| crystal | space group | method | directionally averaged coefficient of linear thermal expansion at 300 K from HSE06 within the full quasiharmonic approximation [×10⁻⁶ K⁻¹] | measured |
|---|---|---|---|---|
| 2H-CuAlO2 | P63/mmc | fully quasi-harmonic phonons in HSE06 (with r2SCAN's k-mesh correction) | 6.4 | CuAlO2 (delafossite, R-3m): linear thermal expansion coefficient = 11 10⁻⁶/K (along a) |